First-principles data

OFR2 predicts that BaAg2SnS4 (I222, orthorhombic) has a theoretical minimum direct band gap of 0.924 eV.

HSE06 predicts that Al3PAs2 (I-4m2, tetragonal) has a theoretical minimum direct band gap of 2.538 eV.